First-principles data

1. amorphous InGaZnO4 of low density (4.75 g/cm³), Ga atom (bonded to 4 O; 2.92 Å from the defect) at interstitial H (charge +1; as a hydroxyl; nearest metals In at 2.8 Å, In at 2.8 Å, Ga at 2.8 Å, In at 2.9 Å and Ga at 2.9 Å): r2SCAN (remark: such values missed their lab check; a learned potential made the glass) ⁷¹Ga quadrupolar coupling constant C_Q 14.2 MHz, electric-field-gradient (EFG) asymmetry η 0.59